Crystal  Symmetry  Functional  Heat of formation [eV/atom]
orthorhombic Cs5Cd2Tl11  Amm2, no. 38  DFT-r2SCAN  -0.18
KNi4As3  P4/mmm  DFT-r2SCAN  -0.36